Formula & Symmetry & Functional & Remark & Result \\
\hline
Im-3m W(110) on R-3m MgCN2(01-12) & - & r2SCAN+rVV10 & this method failed a lab check: work of separation & ideal work of separation 1.08 J/m^2 \\
P212121 Ag2GeO3(001) on R-3c MgCO3(10-14) & - & r2SCAN+rVV10 & - & ideal work of separation 1.04 J/m^2; minimum atom–atom distance between film and substrate 1.97 Å; interface dipole (ID) 0.497 eV \\
Pnma Ni2Si(100) on I-42d CuAlTe2(110) & - & r2SCAN+rVV10 & - & minimum atom–atom distance between film and substrate 2.36 Å; interface dipole (ID) 0.0375 eV \\
InOBr on CdPSe3 & - & r2SCAN+rVV10 & - & binding energy per unit area 10.3 meV Å⁻²; van der Waals gap 3.53 Å; interfacial dipole shift -0.00969 eV \\
Ga$_{2}$AsP (001) [zincblende (100)] with a Hf$_{3}$Te$_{2}$ (001) overlayer & - & r2SCAN+rVV10 with HSE06 band edges & this method failed a lab check: a barrier's change between two metals on one substrate & electron injection barrier 1.39 eV; hole injection barrier 0.369 eV \\
Ta (111)/monolayer BiOI junction & - & r2SCAN+rVV10 & the sheet didn't stay whole & unrelaxed W$_{sep}$ 1.72 J/m^2; equilibrium interlayer distance d$_{eq}$ 2.37 Å; WF of the contact 3.91 eV; vacuum level (VL) shift due to the added sheet 0.560 eV \\
NdTe (100)/bcc W (100) stack & - & r2SCAN+rVV10 & - & ideal work of separation 2.92 J/m^2; minimum atom–atom distance between film and substrate 2.89 Å; contact potential across the interface -1.36 eV \\
BN/SnSe vdW heterojunction & - & r2SCAN+rVV10 with HSE06 band edges & this method failed a lab check: barrier for holes & valence band step from BN to SnSe 2.10 eV \\
orthorhombic Rb$_{2}$SiAs$_{2}$ & Ibam & QSGW with the vertex & - & bandgap E$_{g}$ (QSGW + vertex) 2.37 eV; smallest direct gap in vertex-corrected quasiparticle self-consistent GW 2.64 eV \\
P42/mnm SnO2(100) on I4/mmm Ca4Sb2O(001), fit 2 & - & r2SCAN+rVV10 with HSE06 band edges & - & valence band step from Ca$_{4}$Sb$_{2}$O to SnO$_{2}$ -3.02 eV; conduction band step from Ca$_{4}$Sb$_{2}$O to SnO$_{2}$ -1.53 eV \\
I-42d CuGaS2(101) on P31c Ge3N4(10-10) & - & r2SCAN+rVV10 & - & ideal work of separation 1.23 J/m^2; minimum atom–atom distance between film and substrate 1.84 Å; interface dipole (ID) -0.400 eV \\
PtP$_{2}$ (100)/SrTiO$_{3}$ (100) stack & - & r2SCAN+rVV10 & - & ideal work of separation 1.07 J/m^2; minimum atom–atom distance between film and substrate 1.63 Å; interface dipole (ID) 1.56 eV \\